Simulation summary

1. silicon (Si), H(i)-Au(Si) pair, charge 0, spin 1, about Cs symmetry, nucleus: Si with 3 Si at 2.33 to 2.35 Å and 1 Au at 2.36 Å, 2.36 Å from the atom with the most spin: DD-PBE0 on HSE06 geometries (remark: the ground state is unsure; the isotropic part lacks core polarization) isotropic ²⁹Si hyperfine coupling a -10.5 MHz, axial ²⁹Si hyperfine coupling b (A∥ = a + 2b) -5.45 MHz
2. Nb in place of Ta at the 180° domain wall on (11-20) in R3c LiTaO3, the Y wall, charge 0, defect at (0, 0, 0) of the non-polar parent's rhombohedral cell, one defect per 81 Å² of wall: r2SCAN+rVV10 (remark: not checked against measurements) barrier for the wall to step through the defect (easier direction) 0.142 eV, barrier for the wall to step through the defect (harder direction) 0.142 eV, highest overall climb for the wall to pass the defect (easier direction) 0.173 eV, highest overall climb for the wall to pass the defect (harder direction) 0.173 eV, barrier for the same area of wall without the defect 0.130 eV